Calculated properties

Within HSE06 on r²SCAN+rVV10 geometries, rutile TiO2 codoped with 1 Mg_Ti and 2 F_O per 16 f.u. (minimum-energy configuration among those examined, no residual stress, sp. gr. C2/m) (remark: not checked against measurements) is found to have a calculated bandgap of 3.5 eV.
Within RPBE//r²SCAN+rVV10, the reaction GaCH3(g) + H* → GaH(CH3)* (insertion in a surface bond) at a surface In atom on H-covered InN(0001) (H on three top atoms in four, 1.30 nm² cell) (remark: not checked against measurements) is found to have a ΔE_ads before reaction (negative if bound) of -1.66 eV and a ΔE_rxn from the separated reactants to the product of -0.98 eV.